Computed values

Task: estimate the SCAN0 result for Mg₄CdSnS₆ (No. 10).
Answer: calculated Eg (direct) 3.641 eV